Simulation summary

1. monoclinic Nb₃TaP₄ (C2, No. 5): PET-OMAD-S (machine-learned potential) shear modulus (Hill average) 97.27 GPa, Young's modulus (Hill average) 247.9 GPa